Simulation summary

crystal	system	method	remark	quadrupole coupling C_Q of ¹⁷O [MHz]
amorphous InGaZnO4 of low density (4.75 g/cm³)	O atom (bonded to 2 Ga and 1 Zn; 3.92 Å from the defect) at interstitial H (charge +1; as a hydroxyl; nearest metals Zn at 2.4 Å, Zn at 2.4 Å, Ga at 2.7 Å, In at 2.9 Å and Zn at 3.4 Å)	HSE06 on r2SCAN geometries	such values missed their lab check; a learned potential made the glass	5.59